Computed values

According to ωB97M-V/SMD//B3LYP-D4, the second transition state in the aqueous cleavage of the Si-O bond of Si(CH3)2-O in the ring Si(CH3)2O(SiH2O)3 (a cluster model of a low-k organosilicate) by HF (3 further explicit waters, etchant at 1 mol/L, associative path; at this point: Si-O breaks and 2 H transfers) has a Wiberg index of the scissile Si–O bond to the leaving group of 0.40, an intrinsic atomic orbital partial charge on the central silicon atom of 1.69 e and an IAO atomic charge on the departing O atom of -1.00 e. At the ωB97M-V/SMD//B3LYP-D4 level, the first transition state in the aqueous cleavage of the Si-O bond of Si(OH)F2-OSi(OH)3 (a cluster model of SiO2) by HF with H3PO4 (3 further explicit waters, etchant at 1 mol/L, its parts already together, associative path; at this point: Si-F forms and H transfer) shows a Wiberg index of the scissile Si–O bond to the leaving group of 0.73, an intrinsic atomic orbital partial charge on the central silicon atom of 2.03 e, an IAO atomic charge on the departing O atom of -1.02 e and a bond order (Wiberg) of the nascent Si–F bond of 0.21. At the ωB97M-V/SMD//B3LYP-D4 level, the fourth transition state in the aqueous cleavage of the Si-O bond of SiF3-OSiH3 (a cluster model of SiO2) by H3PO4 (4 further explicit waters, etchant at 1 mol/L, associative path; at this point: H transfer) shows a Wiberg index of the scissile Si–O bond to the leaving group of 0.38, an intrinsic atomic orbital partial charge on the central silicon atom of 1.95 e and an IAO atomic charge on the departing O atom of -0.83 e. According to ωB97M-V/SMD//B3LYP-D4, the first intermediate in the aqueous cleavage of the Si-O bond of Si(OH)F2-OH by HF with HCl (3 further explicit waters, etchant at 1 mol/L, its parts already together, associative path; at this point: adduct) has a Wiberg index of the scissile Si–O bond to the leaving group of 0.66, an intrinsic atomic orbital partial charge on the central silicon atom of 2.02 e and an IAO atomic charge on the departing O atom of -0.85 e. According to ωB97M-V/SMD//B3LYP-D4, the second transition state in the aqueous cleavage of the Si-O bond of Si(C2H5)(CH3)2-OSiH3 (a cluster model of a silylated oxide or low-k film) by HF2⁻ (3 further explicit waters, etchant at 1 mol/L, associative path; at this point: Si-O breaks and H transfer) has a Wiberg index of the scissile Si–O bond to the leaving group of 0.21, an intrinsic atomic orbital partial charge on the central silicon atom of 1.55 e and an IAO atomic charge on the departing O atom of -0.95 e. According to ωB97M-V/SMD//B3LYP-D4, the first reaction intermediate formed when H3PO4 breaks the Si-O bond of Si(OH)3-OSi(OH)2F (a model cluster for SiO2) in water (3 further explicit waters, etchant at 1 mol/L, associative path; at this point: adduct) has a Wiberg index of the scissile Si–O bond to the leaving group of 0.67, an intrinsic atomic orbital partial charge on the central silicon atom of 1.90 e and an IAO atomic charge on the departing O atom of -1.02 e. At the ωB97M-V/SMD//B3LYP-D4 level, the intermediate in the aqueous cleavage of the Si-O bond of Si-OH at a bridgehead of the cage Si(OSiH2O)3SiH (a cluster model of SiO2) by water (helped by H3PO4) (3 further explicit waters, etchant at 1 mol/L, associative path; at this point: adduct) shows a Wiberg index of the scissile Si–O bond to the leaving group of 0.71, an intrinsic atomic orbital partial charge on the central silicon atom of 1.86 e and an IAO atomic charge on the departing O atom of -0.85 e. At the ωB97M-V/SMD//B3LYP-D4 level, the second intermediate in the aqueous cleavage of the Si-O bond of SiF3-OAl(OH)3⁻ (a cluster model of a silicate of Al) by acid hydrolysis with H3O⁺ (3 further explicit waters, etchant at 1 mol/L, associative path; at this point: adduct) shows a Wiberg index of the scissile Si–O bond to the leaving group of 0.57, an intrinsic atomic orbital partial charge on the central silicon atom of 2.02 e and an IAO atomic charge on the departing O atom of -0.88 e. At the ωB97M-V/SMD//B3LYP-D4 level, the third transition state in the aqueous cleavage of the Si-O bond of Si(C6H5)(OH)2-OSiH3 (a cluster model of a low-k film or a silane's monolayer) by water (3 further explicit waters, in pure water, associative path; at this point: Si-O breaks and H transfer) shows a Wiberg index of the scissile Si–O bond to the leaving group of 0.40, an intrinsic atomic orbital partial charge on the central silicon atom of 1.77 e and an IAO atomic charge on the departing O atom of -0.93 e. At the ωB97M-V/SMD//B3LYP-D4 level, the second transition state in the aqueous cleavage of the Si-O bond of Si(OSiH3)(OH)2-OH (a cluster model of SiO2) by HF with H3PO4 (3 further explicit waters, etchant at 1 mol/L, its parts already together, associative path; at this point: H transfer) shows a Wiberg index of the scissile Si–O bond to the leaving group of 0.58, an intrinsic atomic orbital partial charge on the central silicon atom of 1.92 e and an IAO atomic charge on the departing O atom of -0.77 e. At the ωB97M-V/SMD//B3LYP-D4 level, the fourth transition state in the aqueous cleavage of the Si-O bond of SiF3-OAl(OH)2(H2O) (a cluster model of a silicate of Al) by HF (3 further explicit waters, etchant at 1 mol/L, associative path; at this point: H transfer) shows a Wiberg index of the scissile Si–O bond to the leaving group of 0.43, an intrinsic atomic orbital partial charge on the central silicon atom of 1.98 e and an IAO atomic charge on the departing O atom of -0.85 e. According to ωB97M-V/SMD//B3LYP-D4, the intermediate in the aqueous cleavage of the Si-O bond of Si-OH at a corner of the cube Si8O12, whose other corners bear H (a cluster model of SiO2) by OH⁻ (3 further explicit waters, etchant at 1 mol/L, associative path; at this point: adduct) has a Wiberg index of the scissile Si–O bond to the leaving group of 0.69, an intrinsic atomic orbital partial charge on the central silicon atom of 1.87 e and an IAO atomic charge on the departing O atom of -0.88 e. According to ωB97M-V/SMD//B3LYP-D4, the first transition state in the aqueous cleavage of the Si-O bond of Si(CH3)(OH)2-OSiH3 (a cluster model of a low-k organosilicate) by acid hydrolysis with H3O⁺ (4 further explicit waters, etchant at 1 mol/L, associative path; at this point: Si-O forms and 2 H transfers) has a Wiberg index of the scissile Si–O bond to the leaving group of 0.45, an intrinsic atomic orbital partial charge on the central silicon atom of 1.79 e, an IAO atomic charge on the departing O atom of -0.89 e and a bond order (Wiberg) of the nascent Si–O bond of 0.37. According to ωB97M-V/SMD//B3LYP-D4, the first intermediate in the aqueous cleavage of the Si-O bond of SiF3-OAl(OH)3⁻ (a cluster model of a silicate of Al) by H3PO4 (3 further explicit waters, etchant at 1 mol/L, associative path; at this point: adduct) has a Wiberg index of the scissile Si–O bond to the leaving group of 0.82, an intrinsic atomic orbital partial charge on the central silicon atom of 1.97 e and an IAO atomic charge on the departing O atom of -1.08 e. According to ωB97M-V/SMD//B3LYP-D4, the initial intermediate of aqueous F⁻ cleavage of the Si-O bond in SiF3-OSi(OH)3, a cluster model for SiO2 (2 further explicit waters, etchant at 1 mol/L, associative path; at this point: adduct) has a Wiberg index of the scissile Si–O bond to the leaving group of 0.70, an intrinsic atomic orbital partial charge on the central silicon atom of 2.05 e and an IAO atomic charge on the departing O atom of -1.03 e. According to ωB97M-V/SMD//B3LYP-D4, the intermediate in the aqueous cleavage of the Si-O bond of Si(CH3)(OH)2-OSiH3 (a cluster model of a low-k organosilicate) by HF2⁻ (6 further explicit waters, etchant at 1 mol/L, associative path; at this point: adduct) has a Wiberg index of the scissile Si–O bond to the leaving group of 0.55, an intrinsic atomic orbital partial charge on the central silicon atom of 1.80 e, an IAO atomic charge on the departing O atom of -1.04 e and a Wiberg bond order of the new Si–F bond of 0.40.